According to r2SCAN+rVV10, the reaction O-H* + HfCl4 → O-HfCl3* + HCl at a full inhibitor layer of butylphosphonic acid (bound by BuPO3H2 + OH* → PC4H10O3* + H2O; 0.7 per nm²) on SiOCH model surface of methylated a-SiO₂ (2.8 Si-CH₃/nm², 1.4 OH/nm²) (supercell area of 1.45 nm²) (remark: one patch of a glass that a learned potential made; the slab may have a lower form) has a q_Bader of the reacting O atom at the transition state of -1.47 e, a q_Bader of the reacting H atom at the transition state of 0.48 e, a q_Bader of the reacting Hf atom at the transition state of 2.49 e and a q_Bader of the reacting Cl atom at the transition state of -0.52 e.